EtCpH* on Ir(100), EtCpH: 1-ethylcyclopentadiene
functional: optB88-vdW//rev-vdW-DF2
remark: the same calculation in rev-vdW-DF2 missed its lab check
adsorption energy E_ads (negative = bound): -3.03 eV
ΔEf [CH₄(g)/H₂(g) reference]: 4.05 eV

Ru(acac)2(CO)2 adsorbed on Ru(0001) precovered with 5.0 O per nm², 1.59 nm² cell, acac: acetylacetonate
functional: r²SCAN+rVV10//rev-vdW-DF2
remark: the same calculation in rev-vdW-DF2 missed its lab check on clean surfaces
adsorption energy E_ads (negative = bound): -3.31 eV
coverage-induced change in adsorption energy from the clean surface (positive if weaker): 0.39 eV